According to DFT (r2SCAN), U3Hf2ZrN6 in C2/m, no. 12 has a formation energy per atom of -1.8 eV per atom.

According to DFT (r2SCAN), Zr5Sn in Cmmm has a CIELAB lightness L* of 78, a CIELAB a* of -1, a CIELAB b* of -3 and a colour coordinate C* (CIELAB) of 3.

According to DFT (r2SCAN), BaSrSn4 in P2/m has an ε2^inter(0.5 eV) of 14, an ε2^inter(0.75 eV) of 10, an ε2^inter(1 eV) of 10, an ε2^inter(1.25 eV) of 10, an ε2^inter(1.5 eV) of 13 and an ε2^inter(2 eV) of 20.

According to DFT (r2SCAN), Hf6MnBi2 in P-62m has a Vzz(Mn) of 2.32 ×10²¹ V/m², an electric field gradient asymmetry η at the manganese nucleus of 0.11, a magnitude of the Mn quadrupole coupling constant of 18.5 MHz, a highest-frequency Mn NQR line of 5.53 MHz, a Vzz(Bi) of -0.70 ×10²¹ V/m² and an electric field gradient asymmetry η at the bismuth nucleus of 0.91.